a-InGaO (In:Ga = 2:1), In atom (bonded to 6 O at 2.08 to 2.35 Å) (the higher in coupling of 2 such), sample 2, generated by quenching, no defect introduced by r2SCAN with semicore states (remark: such values missed their lab check, which had only other elements; a learned potential made the glass) => quadrupole coupling C_Q of ¹¹⁵In 216 MHz
amorphous multicomponent oxide with In, Ga and Zn cations in a mole ratio of 3:1:2, In atom (bonded to 6 O at 2.07 to 2.55 Å), sample 1, generated by quenching, no defect introduced by r2SCAN with semicore states (remark: such values missed their lab check, which had only other elements; a learned potential made the glass) => quadrupole coupling C_Q of ¹¹⁵In -356 MHz
reduced-density amorphous InGaZnO₄ (ρ = 5.53 g cm⁻³), In atom (with a share of the trapped electrons; neighbours O at 2.12, 2.26, 2.29 and 2.48 Å; nearest metal In at 2.89 Å; 1.85 Å from the defect) at an O vacancy (charge 0; the missing O was bonded to 2 In and 1 Ga; nearest metals In at 1.9 Å, In at 2.0 Å, Ga at 2.9 Å, Zn at 3.9 Å and Zn at 4.0 Å) by LAK on r2SCAN geometries (remark: such values missed their lab check, which had only other elements; a learned potential made the glass; the sign means little, as η is near 1) => quadrupole coupling C_Q of ¹¹⁵In 311 MHz, field-gradient asymmetry η 0.96
amorphous In-Ga-Zn oxide (In:Ga:Zn = 3:1:1), In atom (bonded to 5 O; 2.74 Å from the defect) at interstitial H (charge -1; as a hydroxyl; nearest metals In at 2.5 Å, Zn at 2.7 Å, In at 2.7 Å, In at 2.8 Å and Zn at 3.1 Å) by LAK on r2SCAN geometries (remark: such values missed their lab check, which had only other elements; a learned potential made the glass; it may ionize in a larger cell; metals trap two of the electrons, and in HSE06 such forms are almost never as stable as charge +1) => quadrupole coupling C_Q of ¹¹⁵In 183 MHz
a-InZnO (In:Zn = 1:5), In atom (with a share of the trapped electrons; neighbours O at 2.10, 2.14, 2.17 and 2.18 Å; nearest metal Zn at 2.79 Å; 4.47 Å from the defect) at interstitial H (charge -1; as a hydroxyl; nearest metals Zn at 2.3 Å, Zn at 2.3 Å, In at 2.5 Å, Zn at 2.6 Å and Zn at 2.6 Å) by HSE06 on r2SCAN geometries (remark: such values missed their lab check, which had only other elements; a learned potential made the glass; it may ionize in a larger cell; metals trap two of the electrons, and in HSE06 such forms are almost never as stable as charge +1; includes a lasting rearrangement of the glass; the sign means little, as η is near 1) => quadrupole coupling C_Q of ¹¹⁵In 128 MHz, field-gradient asymmetry η 0.79
amorphous multicomponent oxide with In, Ga and Zn cations in a mole ratio of 5:1:6, In atom (bonded to 4 O; to 5 O without the defect; 2.45 Å from the defect) at an O vacancy (charge 0; the missing O was bonded to 2 In and 2 Zn; nearest metals Zn at 2.1 Å, In at 2.3 Å, Zn at 2.3 Å, In at 2.5 Å and Zn at 2.9 Å) by r2SCAN (remark: such values missed their lab check, which had only other elements; a learned potential made the glass; it may ionize in a larger cell) => quadrupole coupling C_Q of ¹¹⁵In 367 MHz, field-gradient asymmetry η 0.43
non-crystalline In₂O₃, In atom (bonded to 5 O; 3.60 Å from the defect) at interstitial H (charge +1; as a hydroxyl; nearest metals In at 2.6 Å, In at 2.8 Å, In at 2.9 Å, In at 3.2 Å and In at 3.3 Å) by r2SCAN (remark: such values missed their lab check, which had only other elements; a learned potential made the glass) => quadrupole coupling C_Q of ¹¹⁵In 277 MHz, field-gradient asymmetry η 0.59
amorphous multicomponent oxide with In, Ga and Zn cations in a mole ratio of 2:1:1, In atom (bonded to 5 O; 3.83 Å from the defect) at an O vacancy holding one H (charge +1; as H on metal; the missing O was bonded to 1 In, 1 Ga and 1 Zn; nearest metals Ga at 1.7 Å, Zn at 2.1 Å, In at 2.1 Å, In at 3.6 Å and In at 3.8 Å) by r2SCAN (remark: such values missed their lab check, which had only other elements; a learned potential made the glass) => quadrupole coupling C_Q of ¹¹⁵In -234 MHz, field-gradient asymmetry η 0.27
amorphous multicomponent oxide with In, Ga and Zn cations in a mole ratio of 2:2:1, In atom (with a share of the trapped electrons; neighbours O at 2.11, 2.16 and 2.34 Å; nearest metal Ga at 2.65 Å; 2.75 Å from the defect) at interstitial H (charge -1; as a hydroxyl; nearest metals Ga at 2.3 Å, In at 2.5 Å, In at 2.7 Å, In at 2.9 Å and Zn at 3.2 Å) by LAK on r2SCAN geometries (remark: such values missed their lab check, which had only other elements; a learned potential made the glass; metals trap two of the electrons, and in HSE06 such forms are almost never as stable as charge +1; the sign means little, as η is near 1) => quadrupole coupling C_Q of ¹¹⁵In 335 MHz, field-gradient asymmetry η 0.95
amorphous multicomponent oxide with In, Ga and Zn cations in a mole ratio of 1:1:2, In atom (bonded to 6 O; 3.66 Å from the defect) at an O vacancy holding two H (charge 0; as two H on metals; the missing O was bonded to 1 In, 1 Ga and 2 Zn; nearest metals In at 1.9 Å, Zn at 2.4 Å, Zn at 2.4 Å, Ga at 2.7 Å and Zn at 3.4 Å) by HSE06 on r2SCAN geometries (remark: such values missed their lab check, which had only other elements; a learned potential made the glass; includes a lasting rearrangement of the glass) => quadrupole coupling C_Q of ¹¹⁵In 242 MHz
amorphous multicomponent oxide with In, Ga and Zn cations in a mole ratio of 4:1:1, In atom (bonded to 6 O; 3.98 Å from the defect) at an O vacancy holding one H (charge +1; as H on metal; the missing O was bonded to 2 In and 1 Ga; nearest metals In at 2.0 Å, In at 2.2 Å, Ga at 2.9 Å, In at 3.3 Å and In at 3.9 Å) by LAK on r2SCAN geometries (remark: such values missed their lab check, which had only other elements; a learned potential made the glass; includes a lasting rearrangement of the glass) => quadrupole coupling C_Q of ¹¹⁵In 242 MHz
amorphous multicomponent oxide with In, Ga and Zn cations in a mole ratio of 5:1:3, In atom (bonded to 5 O; 3.83 Å from the defect) at an O vacancy (charge +2; the missing O was bonded to 1 Ga and 2 Zn; nearest metals Zn at 2.4 Å, Zn at 2.5 Å, Ga at 2.7 Å, In at 2.9 Å and Ga at 3.4 Å) by LAK on r2SCAN geometries (remark: such values missed their lab check, which had only other elements; a learned potential made the glass; the sign means little, as η is near 1) => quadrupole coupling C_Q of ¹¹⁵In -233 MHz
amorphous multicomponent oxide with In, Ga and Zn cations in a mole ratio of 4:2:3, In atom (bonded to 5 O; to 6 O without the defect; 2.96 Å from the defect) at interstitial H (charge +1; as a hydroxyl; nearest metals Zn at 2.3 Å, Zn at 2.6 Å, Zn at 2.7 Å, In at 2.8 Å and In at 2.8 Å) by r2SCAN (remark: such values missed their lab check, which had only other elements; a learned potential made the glass) => quadrupole coupling C_Q of ¹¹⁵In 277 MHz, field-gradient asymmetry η 0.78
amorphous multicomponent oxide with In, Ga and Zn cations in a mole ratio of 1:3:6, In atom (bonded to 5 O; 3.63 Å from the defect) at interstitial H (charge +1; as a hydroxyl; nearest metals Ga at 2.4 Å, Zn at 2.6 Å, Zn at 2.7 Å, Zn at 2.8 Å and Ga at 3.2 Å) by HSE06 on r2SCAN geometries (remark: such values missed their lab check, which had only other elements; a learned potential made the glass) => quadrupole coupling C_Q of ¹¹⁵In 239 MHz
amorphous multicomponent oxide with In, Ga and Zn cations in a mole ratio of 10:1:1, In atom (bonded to 6 O; 2.46 Å from the defect) at interstitial H (charge -1; as a hydroxyl; nearest metals In at 2.4 Å, In at 2.5 Å, In at 2.6 Å, In at 2.9 Å and In at 3.1 Å) by HSE06 on r2SCAN geometries (remark: such values missed their lab check, which had only other elements; a learned potential made the glass; it may ionize in a larger cell; metals trap two of the electrons, and in HSE06 such forms are almost never as stable as charge +1; the sign means little, as η is near 1) => quadrupole coupling C_Q of ¹¹⁵In 161 MHz
a-InZnO (In:Zn = 1:2), In atom (bonded to 6 O; 2.72 Å from the defect) at interstitial H (charge +1; as a hydroxyl; nearest metals Zn at 2.5 Å, Zn at 2.5 Å, In at 2.7 Å, In at 2.9 Å and Zn at 3.1 Å) by LAK on r2SCAN geometries (remark: such values missed their lab check, which had only other elements; a learned potential made the glass; includes a lasting rearrangement of the glass) => quadrupole coupling C_Q of ¹¹⁵In -172 MHz